- isolated Mn adatom on Ta(110) under 3% biaxial tensile strain: r2SCAN+rVV10 distance to the nearest Ta atom (at the easiest hop's saddle) 2.64 Å, height above the clean surface's outermost atom (at the easiest hop's saddle) 2.11 Å, Bader charge (at the easiest hop's saddle) 0.02 e, magnitude of its Hirshfeld spin moment (at the easiest hop's saddle) 4.41 μB